DFT results

- Ca6AuAg in I4/mmm, (100) surface, 5.2 Å film: DFT-r2SCAN density of states within about 0.2 eV of the Fermi level 0.955 states/eV per atom
- InAuSc, thin film exposing the (11$\bar{2}$0) face, about 9 Å thick: DFT-r2SCAN density of states within about 0.2 eV of the Fermi level 0.873 states/eV per atom